DFT results

Mg3ZnSeS3 (space group Amm2, No. 38) was studied in PBEsol (remark: doubtful: the cell and its end members may not have kept one structure), where its energy relative to the composition-weighted average of Mg3ZnS4 and Mg3ZnSe4 in their Cmmm forms equals 15.59 meV atom⁻¹.